Computed values

formula, space group, case, theory, calculated minimum direct band gap [eV], experiment
Li2TiSiO5, P4/nmm, +0.75% biaxial strain in the (001) plane, HSEsol, 5.469, -
chalcopyrite CuInSe2, I-42d, "+2.25% uniaxial strain along [110], other dimensions held", HSEsol, 0.473, "unstrained CuInSe2 (chalcopyrite, I-42d): band gap 1.04 eV"